{"formula": "AlCu₃Ga₂S₆", "sg": "C2/m", "xc": "LDA+U", "remark": "doubtful", "direction-averaged hole mass mh (harmonic mean) [m₀]": 0.576}
{"formula": "In2AuAlSb2P2", "sg": "P1", "xc": "PBEsol", "direction-averaged hole mass mh (harmonic mean) [m₀]": 0.149}
{"formula": "K2SnBr4", "sg": "C2/m", "xc": "optPBE-vdW", "remark": "doubtful: it relaxed to a cell whose proportions differ from the given one's by over 8%", "direction-averaged hole mass mh (harmonic mean) [m₀]": 1.298, "GH [GPa]": 7.09, "Young's modulus E in the Hill approximation [GPa]": 18.50, "Poisson's ratio (Voigt–Reuss–Hill average)": 0.304, "isotropic aggregate VP [km s⁻¹]": 2.691}
{"formula": "Be₃MgS₂Te₂", "sg": "R3m", "xc": "PBEsol", "direction-averaged hole mass mh (harmonic mean) [m₀]": 0.394, "GH [GPa]": 26.82, "Young's modulus E in the Hill approximation [GPa]": 70.22, "elastic modulus C11 [GPa]": 105.4, "elastic modulus C12 [GPa]": 35.93}